Simulation summary

Li2MnInF7 in Imma by PBE+U → lattice parameter along the a axis 7.875 Å, lattice parameter b 10.83 Å, length of lattice vector c 7.164 Å
Mn2CuSi4 in Cmcm by GGA-PBE → lattice parameter along the a axis 3.233 Å, lattice parameter b 27.55 Å, length of lattice vector c 3.763 Å
CuGaPCl in I212121, -1.5% biaxial strain in the (001) plane by GGA-PBE → lattice parameter along the a axis 5.564 Å, lattice parameter b 5.702 Å, length of lattice vector c 10.83 Å, density 3.859 g/cc, average nearest-neighbor distance ⟨dNN⟩ 2.320 Å, minimum distance from P to its nearest neighbors 2.213 Å
WSeS in P-6m2, +1.2% biaxial strain in the (0001) plane by PBE+D3(BJ) → lattice parameter along the a axis 3.254 Å, length of lattice vector c 24.84 Å, density 8.597 g/cc, average nearest-neighbor distance ⟨dNN⟩ 2.470 Å, minimum distance from Se to its nearest neighbors 2.531 Å, distance from Se to its farthest first-shell neighbor 2.538 Å
InGa5Al2N8 in I-4m2, +1% biaxial strain in the (001) plane by GGA-PBEsol → lattice parameter along the a axis 6.470 Å, length of lattice vector c 8.958 Å, density 5.575 g/cc, average nearest-neighbor distance ⟨dNN⟩ 1.931 Å, minimum distance from N to its nearest neighbors 1.886 Å, distance from N to its farthest first-shell neighbor 2.094 Å
B2 NiMn by GGA-PBEsol → lattice parameter along the a axis 2.874 Å, density 7.945 g/cc, average nearest-neighbor distance ⟨dNN⟩ 2.489 Å, minimum distance from Ni to its nearest neighbors 2.489 Å, distance from Ni to its farthest first-shell neighbor 2.489 Å; vs measured: a = 2.97 Å (β, cubic, powder, precipitate isolated from aged Fe-Ni-Mn martensite, X-ray diffraction)
NaSiVO5 in C2/c by PBE+U → lattice parameter along the a axis 6.654 Å, lattice parameter b 8.584 Å, length of lattice vector c 7.088 Å, β (conventional cell) 115.5 deg
DyNi9Si2 in I41/amd by GGA-PBE → lattice parameter along the a axis 9.749 Å, length of lattice vector c 6.148 Å
WS2 in P63/mmc, +0.75% uniaxial strain along [1-100] by PBE+D3(BJ) → lattice parameter along the a axis 3.171 Å, length of lattice vector c 12.12 Å, density 7.842 g/cc, average nearest-neighbor distance ⟨dNN⟩ 2.407 Å, minimum distance from W to its nearest neighbors 2.407 Å, distance from W to its farthest first-shell neighbor 2.413 Å; vs measured: unstrained WS2 (hexagonal, P63/mmc): density 7.5 g/cm³ (298 K); unstrained WS2 (tungstenite, P63/mmc): a = 3.18 Å
Sn5Se4Te in C2/m, at 0.5 GPa by r2SCAN meta-GGA → lattice parameter along the a axis 14.22 Å, lattice parameter b 4.294 Å, length of lattice vector c 10.53 Å, density 6.154 g/cc, average nearest-neighbor distance ⟨dNN⟩ 2.978 Å, mean distance d_avg of the 6 nearest atoms from the Sn site 3.038 Å
YCr2Fe4Ge6 in Cmcm by GGA-PBE → lattice parameter along the a axis 8.197 Å, lattice parameter b 17.74 Å, length of lattice vector c 5.118 Å
SnSi3C2Ge2 in P3m1 by GGA-PBE → lattice parameter along the a axis 3.179 Å, length of lattice vector c 14.75 Å, density 4.787 g/cc, average nearest-neighbor distance ⟨dNN⟩ 2.194 Å
Pt4GeSi3 in Pm, -1% uniaxial strain along [100] by GGA-PBEsol → lattice parameter along the a axis 5.573 Å, lattice parameter b 3.644 Å, length of lattice vector c 5.974 Å, density 12.83 g/cc, average nearest-neighbor distance ⟨dNN⟩ 2.426 Å, minimum distance from Ge to its nearest neighbors 2.498 Å
SnSi3 in P-4m2, +3% biaxial strain in the (001) plane by GGA-PBE → lattice parameter along the a axis 4.182 Å, length of lattice vector c 5.651 Å, density 3.409 g/cc, average nearest-neighbor distance ⟨dNN⟩ 2.487 Å, minimum distance from Sn to its nearest neighbors 2.606 Å, distance from Sn to its farthest first-shell neighbor 2.606 Å
MoReTe4 in Cm by PBE+D3(BJ) → lattice parameter along the a axis 14.22 Å, lattice parameter b 3.397 Å, length of lattice vector c 6.165 Å, density 8.971 g/cc, average nearest-neighbor distance ⟨dNN⟩ 2.690 Å, β (conventional cell) 99.84 deg
W2MoO9 in Cmmm, -1.5% uniaxial strain along [001] by GGA-PBE → lattice parameter along the a axis 5.420 Å, lattice parameter b 16.26 Å, length of lattice vector c 3.771 Å, density 6.073 g/cc, average nearest-neighbor distance ⟨dNN⟩ 1.899 Å, minimum distance from O to its nearest neighbors 1.885 Å